Simulation summary

We ran r2SCAN+D3(BJ) on Bi₃AsSe₆ (space group No. 160) and found that its density is 7.133 g/cm^3, its average distance from each atom to its closest neighbor is 2.831 Å, its cell parameter a is 4.048 Å, its length of lattice vector c is 57.87 Å and its average Se-site bond length (first coordination sphere) is 2.903 Å. When WTa2S2Se4 (space group Cm) is calculated with r2SCAN+D3(BJ), the density is 8.262 g/cm^3, the average distance from each atom to its closest neighbor is 2.499 Å, the cell parameter a is 16.08 Å, the unit-cell edge length b is 3.357 Å, the length of lattice vector c is 7.418 Å and the β angle of the conventional unit cell is 111.7 degrees.